## CaYTa2N4 (space group Pnnm)
r2SCAN results
density: 9.49 g/cm³
energy above competing phases: 27 meV/atom
cohesive energy: 6.69 eV/atom
states at Fermi level: 0.26 per eV per atom

## BaYTa₂N₅ (space group P4/mmm, No. 123)
r2SCAN results
density: 8.68 g/cm³
cohesive energy: 6.60 eV/atom
states at Fermi level: 0.06 per eV per atom